- clean Ru(0001), reaction Hf(NMe2)4 → Hf(NMe2)3* + NMe2* (Hf(NMe2)4 = tetrakis(dimethylamido)hafnium) at a full inhibitor layer of phenol (bound by phenol → C6H5O* + ½ H2; 2.5 per nm²), less one molecule per cell,, 1.57 nm² supercell, gas pressure 10 Pa: transition-state theory on rev-vdW-DF2//r2SCAN+rVV10 (remark: not checked against measurements; the inhibitors move aside, over an unknown barrier; with estimated vibrations) lg(r$_{net}$ / s⁻¹) per site, competing pathways excluded, T = 150 °C -6.1, lg(r$_{net}$ / s⁻¹) per site, competing pathways excluded, T = 250 °C -6.2, lg(r$_{net}$ / s⁻¹) per site, competing pathways excluded, T = 350 °C -6.3
- amorphous HfO2 with 6.7 F per nm², reaction [C4H9S]* + MoO2Cl2 → Cl* + [C4H9S]MoO2Cl at a full inhibitor layer of butanethiol (bound by BuSH + F* → C4H9S* + HF; 4.2 per nm²), less one molecule per cell,, 1.19 nm² cell, gas at 10 Pa: transition-state theory on ωB97M-V//r2SCAN+rVV10 (remark: not checked against measurements; from a constrained structure, not a true saddle; one patch of a glass that a learned potential made; other bonds change too; the slab has a lower form; the true top may be higher; with estimated vibrations) lg(r$_{net}$ / s⁻¹) per site, competing pathways excluded, T = 250 °C 1.1, lg(r$_{net}$ / s⁻¹) per site, competing pathways excluded, T = 400 °C 0.8, lg(r$_{net}$ / s⁻¹) per site, competing pathways excluded, T = 550 °C 0.5
- bare TiN(100), reaction [C6H5S]* + Mo(CO)6 → [C6H5S]Mo(CO)5* + CO at a full inhibitor layer of benzenethiol (bound by PhSH → C6H5S* + ½ H2; 2.8 per nm²), less one molecule per cell,, 1.78 nm² cell, gas at 10 Pa: transition-state theory on rev-vdW-DF2//r2SCAN+rVV10 (remark: not checked against measurements; its electronic state is in doubt; with estimated vibrations) lg(r$_{net}$ / s⁻¹) per site, competing pathways excluded, T = 150 °C -8.6, lg(r$_{net}$ / s⁻¹) per site, competing pathways excluded, T = 250 °C -7.3, lg(r$_{net}$ / s⁻¹) per site, competing pathways excluded, T = 350 °C -6.4
- clean W(110), reaction [C3H4F3S]* + Hf(NMe2)4 → NMe2* + [C3H4F3S]Hf(NMe2)3 (Hf(NMe2)4 = tetrakis(dimethylamido)hafnium) at a full inhibitor layer of CF3C2H4SH (bound by CF3C2H4SH → C3H4SF3* + ½ H2; 6.1 per nm²), 1.48 nm² supercell, gas pressure 10 Pa: transition-state theory on r2SCAN+rVV10 (remark: not checked against measurements; an inhibitor lifts off the surface, over an unknown barrier; from a constrained structure, not a true saddle; the final products' energy is unknown; with estimated vibrations) lg(r$_{net}$ / s⁻¹) per site, competing pathways excluded, T = 150 °C -116.8, lg(r$_{net}$ / s⁻¹) per site, competing pathways excluded, T = 250 °C -95.8, lg(r$_{net}$ / s⁻¹) per site, competing pathways excluded, T = 350 °C -81.5